Compound  Symmetry  Case  Method  Remark  Result
β-Si3N4  -  pair made of a phosphorus dopant on a silicon site and a hafnium dopant on a silicon site, lowest-energy structure taken separately for each charge  hybrid DFT (HSE06)  its two charges lie on unlike sites or axes; not checked against measurements  transition level ε(−1/+1) measured from the VBM 3.70 eV; pressure coefficient of ε(+1/-1) − EV 12 meV/GPa; pressure coefficient of EC − ε(+1/-1) 2 meV/GPa
Pca2_1 ZrO2 (111) slab in vacuum (6 cation layers)  -  polar axis c, with 1 × (OH⁻ added on the positive face and H⁺ added on the negative face), doped with 1 Ti for Zr per 46 Å² cell, dopants in the middle layers  one-shot HSE06 on r²SCAN+rVV10 orbitals and geometries  not checked against measurements; sensitive to the arrangement of H; the k-mesh can miss a band edge  ionization potential E_vac − E_VBM at the positively polarized surface 7.30 eV; IP (P⁻ surface) 6.85 eV; depth of the conduction band minimum below the vacuum level of the positive polar face 2.48 eV; electron affinity (EA) on the face with negative polarisation charge 2.03 eV; calculated E_gap (counting any surface states) 4.82 eV
Al–P bond cleavage in Al(OH)2(H2O)-PH2 (a cluster model of AlP) by HCl in aqueous solution  -  3 additional explicit water molecules, 1 M preassociated etchant, incoming ligand binds to the metal first  B3LYP-D4/C-PCM  this method missed its lab check; the metal has fewer neighbors than in many solids, so may react far more easily than its film; the metal may hold too few waters; ωB97M-V's barriers on metals are below measured ones  free-energy increase ΔG at 25 °C between the two states identified by ωB97M-V as setting the barrier 34.5 kJ/mol
0.25 ML O(hcp)/Ru(0001)-(2×2)  -  C atom (in a molecule with no bond to the surface; bonded to 3 H and C) of intact adsorbed SiMe3(OEt), coverage 0.99 × 10¹⁴ cm⁻²  RPBE ΔSCF on r²SCAN+rVV10 geometries  not checked against measurements  core-level C 1s binding-energy shift (relative to C bonded to 3 H and C in gaseous SiMe3(OEt), after adding the adsorbate-free surface's work function) -1.07 eV
beta-Ga2O3  C2/m  pair made of a gallium vacancy and a nitrogen dopant on an oxygen site, CN(Ga site) = 4 O at 1.84 Å on average, CN(O site) = 3 Ga at 1.91 Å on average, total moment 1 μ_B in the +3 charge state and 0 μ_B in the +2 charge state, using the metastable structure of the +2 charge state  HISS  one charge is never the lowest (negative U); the same atoms are lower as another defect; it has rearranged away from the named sites; this method missed its lab check  transition level ε(+2/+3) measured from the VBM 2.57 eV; transition level ε(+2/+3) measured down from the CBM 2.82 eV
o-HfO2  Pca2_1  pair made of a scandium dopant on a hafnium site and a nitrogen dopant on an oxygen site, charge +1, spin 1/2, on the O site with 3 Hf at a mean 2.10 Å, about C1 symmetry, nucleus: O with 1 N at 1.39 Å, 2 Hf at 2.20 to 2.41 Å and 1 Sc at 2.27 Å, 1.39 Å from the atom with the most spin  hybrid DFT (HSE06)  the electron may be partly the host's own  p-orbital spin population in the atom's PAW sphere 0.088 electrons
single silicon atom on the (100) face of aluminum  -  -  r²SCAN+rVV10  not checked against measurements  adatom binding energy relative to the free atom (negative = bound) -4.636 eV
transition state of the gas-phase addition Mo((CH3)3CN)2Cl2 + N2H4 → Mo((CH3)3CNH)((CH3)3CN)(NH2NH)Cl2  -  singlet pathway  ωB97X-V  -  abs(ν_imag) 1589 cm^-1; net Hirshfeld charge on the first reactant moiety -0.15 e
HF-induced splitting of Si(OH)3-NHSi(CH3)3 (SiCN model cluster) at its Si–N bond with H3O⁺ as co-reactant under aqueous conditions  -  associative reaction path, 1 M etchant as a preformed complex, 3 added explicit waters  r²SCAN-D4/SMD//B3LYP-D4  this method missed its lab check; the change with temperature is unreliable; ωB97M-V's Si-N barriers are far below those from measured etch rates  base-10 logarithm of the per-bond Eyring rate in s⁻¹ at 80 °C and a pre-associated etchant concentration of 1 mol L⁻¹ 8.6
loss of H⁺ and 2 H2O from [La(C6H4O2)(H2O)7]⁺ in water to give [La(C6H4O2)(OH)(H2O)4]  -  ligand, in any protonation state: catecholate  ωB97M-V/SMD//B3LYP-D4 with no outer waters and a literature proton hydration energy  this method missed its lab check; the method's mean absolute error on like measurements is 4.1 log units  pK_a at 25 °C 11.7; standard reaction Gibbs energy at 25 °C 67.0 kJ/mol
gaseous Ta(CH2SiMe3)Cl4  -  name: tetrachloro(trimethylsilylmethyl)tantalum  G0W0@ωB97X-D3(BJ)//ωB97X-D3(BJ)  not checked against measurements  EB of occupied level 19 (numbered from the HOMO, degenerate levels grouped) 23.3 eV; EB of occupied level 20 (numbered from the HOMO, degenerate levels grouped) 24.5 eV; EB of occupied level 21 (numbered from the HOMO, degenerate levels grouped) 25.3 eV
single Nb atom on freestanding 1T-SnS2 monolayer with one S vacancy in the top S layer  -  transition-state structure for through-plane migration across the sheet  r²SCAN+rVV10  -  z − z_mid, with z_mid the mid-plane of the sheet 1.60 angstrom; Nb Bader charge 1.22 e; Hirshfeld atomic spin moment, Nb 0.92 μB; total magnetization 1 μB; shortest Nb–S interatomic distance 2.37 angstrom; shortest Nb–Sn interatomic distance 2.65 angstrom
hydroxylated α-Al2O3(0001) with 15.3 bridging OH/nm²  -  reaction Cr(CO)6 → Cr(CO)5* + CO (neutral ligand's displacement), periodic surface cell, 1.37 nm²  r²SCAN+rVV10  the saddle may be that of another motion  ΔE_ZPE of the intrinsic activation barrier (adsorbed state → TS) -0.07 eV; zero-point energy correction to the transition-state energy relative to the separated reactants -0.05 eV
one added water molecule (whole or as two hydroxyls) in amorphous In-Ga oxide (In:Ga = 1:5)  -  at a site beside a void where it rests at charge 0 as two hydroxyls, with O bonded to Ga at 1.92 Å, In at 2.15 Å, and O bonded to Ga at 1.95 Å, In at 2.18 Å  hybrid DFT (HSE06)  a learned potential made the glass; not checked against measurements, and a related check on crystals missed; one site in one model; includes a lasting rearrangement of the glass  E_2OH − E_molecule -0.23 eV
bare Cu(110)  -  band of the rock of CH3 bonded to N (the 3rd highest in wavenumber of 4 such; one mode per cell) at the reacting site after the step SiMe3(NMe2) → SiMe3* + NMe2*, 1.1 nm² cell  rev-vdW-DF2  not checked against measurements; the product may have lower forms  IR intensity per cell with the field normal to the surface 0.0 km/mol
surface step Al(CH3CH(CH2)CH3)(Cp)* → Al(Cp)* + CH3CH(CH2)CH3* on the Al-terminated NiAl(100) surface  -  -  harmonic transition-state theory on optB88-vdW//rev-vdW-DF2  the same calculation in rev-vdW-DF2 missed its lab check on barriers; an adsorbate's ring lies on the surface, and has nearly left its metal  log10 of the forward rate constant in s⁻¹ at 200 °C 5.4; log10 of the forward rate constant in s⁻¹ at 300 °C 6.6; log10 of the forward rate constant in s⁻¹ at 400 °C 7.5; log₁₀(k_−1/s⁻¹), reverse step, per site with θ = 1 for each reacting adsorbate, T = 300 °C 3.8
single Pt atom adsorbed at the B step edge (triangular microfacet) of Ti(0001)  -  -  DFT-PBEsol  the same calculation in r2SCAN+rVV10 missed its lab check on barriers; the program warned about an electronic state  upper-terrace diffusion barrier (hopping) 0.222 eV; Ehrlich–Schwoebel barrier for hopping (step-descent saddle energy minus terrace saddle energy) 1.353 eV; saddle-point energy for step descent by exchange relative to the terrace-diffusion saddle point 0.125 eV
protonolysis reaction SnClI3(g) + HI(g) → SnI4(g) + HCl(g)  -  -  PW6B95-D3(BJ)//ωB97X-D3(BJ)  the same calculation in ωB97M-V missed its lab check on activation energies  298 K activation enthalpy for the singlet channel measured from the separated-reactant asymptote 69.8 kJ/mol
amorphous mixed oxide of indium, gallium and zinc in the atomic proportions 2:3:1  -  In atom (bonded to 4 O and 1 H; to 6 O without the defect; 2.26 Å from the defect) at an O vacancy holding two H (charge +2; as one H on metal and a hydroxyl; the missing O was bonded to 2 In and 2 Ga; nearest metals Ga at 1.9 Å, Ga at 2.4 Å, In at 2.5 Å, In at 3.0 Å and In at 3.4 Å)  DFT (r2SCAN)  such values missed their lab check, which had only other elements; a learned potential made the glass  ¹¹⁵In quadrupolar coupling constant C_Q -133 MHz; asymmetry ηQ of the quadrupole coupling tensor 0.47
clean RuAl(110)  -  ordered monolayer of the phosphonic acid C7H9O3P (R-PO(OH)2 → RPO3H* + ½ H2, R = benzyl)  rev-vdW-DF2  not checked against measurements; r2SCAN+rVV10's magnetism here may be an artefact; a small difference, which magnifies errors  grafting energy per additional molecule between grafting densities of 3.19 and 3.99 nm⁻² (negative = favourable) -2.0 eV
monoclinic β polymorph of Ga2O3 (C2/m) with Ga-site P doping (site fraction 8.33%, dopant density 3.2×10²¹/cm³)  -  periodic supercell, dopant charge state q = 0, site next to 4 O, undoped r2SCAN cell parameters, site point group m, SOC not included  LAK on r²SCAN geometries  not checked against measurements; another form is close in energy, and other methods may prefer it; the conduction band edge is ill-defined  doping-induced energy shift of the bottom level of the split CB edge manifold -1.830 eV; fraction of conduction-band-edge spectral weight in the lowest of the split levels 22 %; energy of the second-lowest split conduction-band-edge level in the doped crystal relative to the undoped edge 0.461 eV; Bloch spectral weight of the next-to-lowest level of the split CB edge 72 %
the aqueous reaction H2O + Al(OH)2(NHAlCl2(H2O))(H2O) → Al(OH)2(NH2)(H2O) + AlCl2(OH)(H2O)  -  undissociated molecules at 1 mol/L in pure water, no explicit solvent  DLPNO-CCSD(T)/CBS//B3LYP-D4 plus ωB97M-V/SMD solvation  checked against only a few measurements  G(products) − G(reactants) at 25 °C -30.3 kJ/mol
unbroken Al-O bond near the Al2O3-on-4H-SiC(0001) interface  -  1.3 Å into the amorphous Al2O3 from interface 1, the Si face, (0001), of 4H-SiC against Al2O3, total charge 0, reaction: Al-O + H2O → Al-OH + H-O  RPBE  one path at one site in one model; an end point may not be fully relaxed; r2SCAN's zero-point terms may not suit the hybrids; not checked against measurements  ΔETS vs. neutral site + H2O(g) 1.74 eV
amorphous In-Ga-Zn oxide (In:Ga:Zn = 1:4:1)  -  O atom (bonded to 2 In and 1 Ga at 1.81 to 2.23 Å), defect-free, quenched sample 3  LAK on r²SCAN geometries  such values missed their lab check; a learned potential made the glass  C_Q(¹⁷O) 4.96 MHz
interstitial Mo in amorphous Al3O3N  -  charge state q = 0, arithmetic mean over cells  r²SCAN+rVV10 on r²SCAN geometries  not checked against measurements; a learned potential made the glass; an electronic state is unsure  migration barrier over 10 Å from the lowest-energy site 3.59 eV
amorphous Ga-Zn-O with Ga:Zn = 1:2  -  Ga atom (with a share of the trapped electrons; neighbours O at 1.91, 1.93 and 2.00 Å; nearest metal Zn at 2.47 Å; 1.42 Å from the defect) at an O vacancy (charge 0; the missing O was bonded to 1 Ga and 3 Zn; nearest metals Ga at 1.4 Å, Zn at 2.0 Å, Zn at 2.4 Å, Zn at 2.5 Å and Ga at 3.4 Å)  LAK on r²SCAN geometries  such values missed their lab check; a learned potential made the glass; includes a lasting rearrangement of the glass  ⁷¹Ga quadrupolar coupling constant C_Q -28.3 MHz; asymmetry ηQ of the quadrupole coupling tensor 0.64
rhenium diffusing along a symmetric Σ3 (111)[1-10] tilt grain boundary in BCC molybdenum  -  -  DFT (r2SCAN)  this method missed its lab check  diffusion barrier of the Re_MoV_Mo pair along [1-10] 1.57 eV; diffusion barrier of the Re_MoV_Mo pair along [11-2] 2.02 eV; migration activation energy Em of interstitial(cy) Re parallel to [1-10] 1.41 eV; migration activation energy Em of interstitial(cy) Re parallel to [11-2] 1.42 eV
AlN(0001), with three F for every four top Al atoms  -  surface Al atom (bonded to 3 N and F; 1.8 Å below the adsorbate-free surface's top heavy atom; one of 2 alike) beside intact adsorbed HBr, coverage 1.00 per nm²  r²SCAN on r²SCAN+rVV10 geometries  the slab has an unscreened polarization field; at best metastable, as a reacted form is lower; a bond of the surface opens  initial-state Bader charge of Al (no core hole) 2.42 e; Bader charge on Al in the core-hole state, including the charge of the hole 2.68 e; range (max − min) of Al 2p3/2 shifts over like atoms in the initial-state approximation 0.13 eV
monoclinic (P21/c) Hf0.25Zr0.75O2 with Sc on 12.5% of the cation sites and compensating vacancies on 3.12% of the O sites  -  stress-free, one quasi-random Zr21Hf7Sc4O62 cell  r²SCAN+rVV10  -  Sc effective coordination number 6.2; mean bond length of scandium atoms 2.124 angstrom; Zr effective coordination number 6.6; mean bond length of zirconium atoms 2.135 angstrom; Hf effective coordination number 6.5; mean bond length of hafnium atoms 2.117 angstrom
amorphous Ga-Zn-O with Ga:Zn = 2:1  -  Ga atom (bonded to 5 O at 1.86 to 1.97 Å), undefected host, quenched structure no. 6  r²SCAN with semicore states  such values missed their lab check; a learned potential made the glass  ⁷¹Ga quadrupolar coupling constant C_Q -5.1 MHz
(2×2) reconstruction of clean InAs(111)B  -  reaction Al(CH3)3(g) → Al(CH3)2* + CH3* (dissociative adsorption) at two atoms of one trimer (bare As and bare As), periodic surface cell, 1.92 nm²  rev-vdW-DF2//r²SCAN+rVV10  not checked against measurements  adsorption energy before reaction (negative if bound) -0.60 eV; reaction energy ΔE, separated reactants → product, at the most favorable site found -0.77 eV
amorphous mixed oxide of indium, gallium and zinc in the atomic proportions 5:1:6  -  In atom (with a share of the trapped electrons; neighbours O at 2.10, 2.42, 2.48, 2.49 and 2.56 Å; nearest metal Zn at 2.52 Å; 2.66 Å from the defect) at interstitial H (charge -1; as a hydroxyl; nearest metals Zn at 2.3 Å, Zn at 2.6 Å, In at 2.7 Å, In at 2.9 Å and In at 2.9 Å)  r²SCAN ΔSCF  not checked against measurements; a learned potential made the glass; it may ionize in a larger cell; metals trap two of the electrons, and in HSE06 such forms are almost never as stable as charge +1; includes a lasting rearrangement of the glass; without the cell's charged background, about 0.2 eV higher per unit of positive charge  XPS chemical shift ΔEb of the In 3d level relative to its mean in the defect-free film -0.18 eV